Ir6Zn3AlGa2 (Immm) | optB88-vdW (remark: doubtful: it includes the strain energy of another functional's geometry) | alloy formation enthalpy from the Fm-3m parent compounds Ir2ZnGa and Ir2ZnAl: -1.532 meV per atom